Calculated properties

one Mn adatom at the A step of Hf(0001), the step with a square microfacet / transition-state theory on RPBE with PBEsol's prefactor (remark: the same calculation in r2SCAN+rVV10 missed its lab check on barriers; the program warned about an electronic state; functionals disagree on its spin; the slab's magnetism may be an artefact; the prefactor is assumed, and may be tenfold off) / downhill hop rate across the step edge, per path, 25 °C 0.0011 s⁻¹ / downhill hop rate across the step edge, per path, 100 °C 1.2 s⁻¹ / downhill hop rate across the step edge, per path, 250 °C 3600 s⁻¹ / downhill hop rate across the step edge, per path, 400 °C 310000 s⁻¹
baddeleyite-type hafnium dioxide, Ti-Mg pair (TiHf–MgHf), net spin 1 μB at charge -1 and 0 μB at charge -2 / HISS (remark: one charge is never the lowest (negative U); the carrier changes its orbital on the way; the host also self-traps holes; such barriers missed their lab check, and real ones can be far lower) / Marcus activation energy for hole capture by the defect in charge state -2 0.00 eV
gas-phase protolysis Mo((CH3)3CN)2(N(CH3)2)2 + HCOOH → Mo((CH3)3CN)2(N(CH3)2)(HCOO) + HN(CH3)2 / PBE0-D3(BJ)//ωB97X-D3(BJ) (remark: the same calculation in ωB97M-V missed its lab check on transition metals' reaction enthalpies) / H(products) − H(reactants) at 298 K -37.8 kJ/mol
amorphous Ga-Zn-O with Ga:Zn = 1:1, O atom (bonded to 1 Ga and 2 Zn at 1.81 to 1.96 Å), defect-free, quenched sample 5 / LAK on r²SCAN geometries (remark: such values missed their lab check; a learned potential made the glass) / C_Q(¹⁷O) 3.89 MHz